Calculated properties

## amorphous InGaZnO4 (cooled at 270 K/ps), O atom (bonded to 1 Ga and 2 Zn at 1.80 to 1.93 Å), defect-free, quenched sample 7
LAK on r²SCAN geometries results
remark: such values missed their lab check; a learned potential made the glass
quadrupole coupling C_Q of ¹⁷O: 5.16 MHz